First-principles data

Task: estimate the AM05 result for the Ge3 S1 Se1 Te1 (11-20) surface (P3m1) (t_film = 7.9 Å) (remark: doubtful: it includes the strain energy of another functional's geometry).
Answer: surface energy 0.2 J/m^2

Q: What does DFT (PBEsol) give for the Cu1 Fe1 Se2 (11-20) surface (P3m1) (t_film = 5.9 Å)?
A: The magnetization M is 0.6 Bohr magnetons per atom.

Task: estimate the DFT (PBE) result for the (010) surface of Cs4PdNiSb4 (C2/m) (11.3 Å film) (remark: doubtful: the cells may differ in a second way, such as a distortion that only some of them made, so their differences needn't come from the stated change).
Answer: work function Φ 2.6 eV

Task: estimate the PET-MAD-S 1.6 (machine-learned potential) result for neutral aluminum on the antimony site (AlSb) in Al1 In1 P1 Sb1 (R3m) (vs. pure elements, 28 atoms/cell).
Answer: formation energy E_f 0.5 eV

Task: estimate the DFT-LDA result for the Al1 As1 Bi1 Ga1 (11-20) surface (R3m) (t_film = 6.3 Å).
Answer: DOS within ~0.2 eV of E_F 0.183 states/eV per atom

Task: estimate the DFT (PBEsol) result for the (11-20) surface of PdNi (R-3m) (6.6 Å film).
Answer: DOS within ~0.2 eV of E_F 1.615 states/eV per atom, spin polarization near E_F -75.82 % and largest local spin magnetic moment μ_spin 0.933 Bohr magnetons

Task: estimate the DFT (PBE) result for a neutral vacant molybdenum site (VMo) (next to 6 S) in Mo1 S1 Se1 (P-6m2) (24-atom host supercell) (remark: doubtful: the moment doesn't fit the electron count, so bands are partly filled on this k-mesh).
Answer: cell spin magnetic moment 1.834 Bohr magnetons and largest local spin magnetic moment μ_spin 0.255 Bohr magnetons

Task: estimate the PET-OMat-S (machine-learned potential) result for Co1 Cu1 (P-6m2).
Answer: formation energy from the elements 0.2 eV atom⁻¹

Task: estimate the AM05 result for a neutral vacant nitrogen site (VN) (site 2 of 2) in beta-Ge3N4 (P63/m) (supercell size: 28 atoms, chemical potential limit: Ge-rich) (remark: doubtful: it includes the strain energy of another functional's geometry).
Answer: formation energy E_f 2.2 eV

Q: What does DFT (PBE) give for Al substituting for Pb in Mg2Pb (Fm-3m) (6.25% Al) (remark: doubtful)?
A: The DOS within ~0.4 eV of E_F is 0.167 states/eV per atom.

Task: estimate the DFT (PBE) result for the CdSb-type ZnAs (001) surface (t_film = 7.6 Å).
Answer: ionization potential 4.7 eV

Task: estimate the DFT (PBE) result for Ag1 Cu2 Sn1 (P21/m).
Answer: cell parameter a 5.004 Å, b-axis length 4.490 Å, lattice constant c 5.801 Å, volumetric mass density 9.015 g/cm3, nearest-neighbor distance averaged over all atoms 2.682 Å and lattice angle β of the conventional cell 91.75 °

Q: What does DFT (PBEsol) give for the Ni1 Ru1 Si2 (110) surface (P4/mmm) (t_film = 8.2 Å)?
A: The work function Φ is 4.8 eV.

Q: What does r2SCAN meta-GGA give for a carbon-on-nitrogen substitution (CN) (next to 6 Hf) in Hf3 N4 Zr1 (Pm-3m) (site fraction 1/16)?
A: The DOS within ~0.4 eV of E_F is 0.284 states/eV per atom.

Task: estimate the MS2 result for Cd4 S4 Se1 Zn1 (Cm) (remark: doubtful: it includes the strain energy of another functional's geometry).
Answer: excess enthalpy over a mechanical mixture of Cm Cd4ZnS5 and Cm Cd4ZnSe5 2.935 meV per atom

Task: estimate the rSCAN result for a neutral Ga vacancy (site 1 of 5) in Ga5P3As2 (Cm) (30-atom cell) (remark: doubtful: the moment doesn't fit the electron count, so bands are partly filled on this k-mesh).
Answer: cell spin magnetic moment 0.556 Bohr magnetons and largest local spin magnetic moment μ_spin 0.072 Bohr magnetons

Q: What does DFT (PBEsol) give for KSnO3 (P4mm)?
A: The elastic constant C11 is 111.5 GPa, the elastic constant C12 is 65.68 GPa, the elastic constant C13 is 33.80 GPa, the elastic constant C33 is 48.00 GPa and the elastic constant C44 is 21.81 GPa.

Task: estimate the DFT (PBE) result for the Ge4 S1 Sn1 Te4 (010) surface (Cm) (t_film = 4.2 Å).
Answer: electron affinity (EA) 3.9 eV

Task: estimate the DFT (PBEsol) result for the C1 N2 Nb1 Zr2 (010) surface (Imm2) (t_film = 9.0 Å) (remark: doubtful).
Answer: DOS within ~0.2 eV of E_F 0.398 states/eV per atom

Q: What does DFT (PBEsol) give for the P2 Zr1 (010) surface (Pnma) (t_film = 5.2 Å)?
A: The DOS within ~0.2 eV of E_F is 0.245 states/eV per atom.

Task: estimate the DFT (PBEsol) result for ScInAlN3 (P3m1) (remark: without LO-TO splitting).
Answer: ω_max(Γ) 662 cm⁻¹

Task: estimate the HSE03 result for Al5 As3 P2 (R3m).
Answer: calculated electronic band gap 1.9 eV

Task: estimate the PET-OMat-S+D3(BJ) (machine-learned potential) result for HfZr3Si4S4 (I4mm).
Answer: formation energy from the elements -1.4 eV atom⁻¹

Task: estimate the r2SCAN meta-GGA result for a germanium-on-arsenic substitution (GeAs) (next to 1 Al and 3 Ga) in Al1 As2 Ga2 Sb1 (Cm) (dopant: Ge, 8.33%).
Answer: cell parameter a 13.67 Å, b-axis length 4.100 Å, lattice constant c 5.871 Å, average nearest-neighbor distance at the 4-coordinate dopant site 2.433 Å and change in cell volume per atom 0.052 %

Q: What does DFT (PBE) give for the Ge1 Pt2 Si1 (100) surface (Pmn21) (t_film = 9.1 Å)?
A: The nearest-neighbor distance averaged over all atoms is 2.434 Å, the geometric slab thickness excluding atomic radii is 7.709 Å and the shortest interatomic distance is 2.354 Å.

Q: What does AM05 give for a chlorine-on-bromine substitution (ClBr) in B1 LiBr (site fraction 1/16)?
A: The energy of substitution is -0.4 eV.

Task: estimate the r2SCAN meta-GGA result for the rock salt SrS (001) surface (t_film = 9.0 Å).
Answer: electron affinity (EA) 1.8 eV

Task: estimate the MACE-MPA-0+D3(BJ) (machine-learned potential) result for Ge1 Hf1 O8 Ti1 Zr1 (I-4).
Answer: formation energy from the elements -3.1 eV atom⁻¹

Q: What does PET-OMat-S (machine-learned potential) give for the (110) surface of InBi (F-43m) (11.8 Å film)?
A: The surface energy is 0.2 J/m^2.

Q: What does DFT-LDA give for the ullmannite NiSbS (001) surface (t_film = 11.7 Å) (remark: doubtful: it includes the strain energy of another functional's geometry)?
A: The surface energy is 0.9 J/m^2.

Task: estimate the optB86b-vdW result for the Al3 Pt2 (0001) surface (P-3m1) (t_film = 15.7 Å) (remark: doubtful: it includes the strain energy of another functional's geometry).
Answer: surface energy 1.7 J/m^2

Task: estimate the PET-OMat-S+D3(BJ) (machine-learned potential) result for WMoS2Te2 (Cm).
Answer: lowest optical phonon frequency at Γ (imaginary shown as negative) 109.7 cm⁻¹